DFT results

- ordered CrSeI0.5Br0.5 in Pmmm, no. 47: HSE06 theoretical band gap 0.61 eV
- Pd2AsSe3 in P21: r²SCAN+rVV10 volume 19.5 Å³/atom
- Ca4PdAs2 in Cmmm: r²SCAN+rVV10 density 3.26 g/cm³, energy above competing phases 284 meV/atom, cohesive energy 3.66 eV/atom, states at Fermi level 0.11 per eV per atom
- n = 3 Ruddlesden-Popper Ca4Mn3O10: r²SCAN+U energy of formation -2.64 eV/atom